crystal, symmetry, method, absorption cross section per unit volume of a small sphere in water from 400 to 700 nm [μm²/μm³], absorption cross section per unit volume of a small sphere in water from 700 to 1350 nm [μm²/μm³]
Ru-Ag-Sn compound RuAgSn4, #140, DFT-r2SCAN, 8.9, 4.0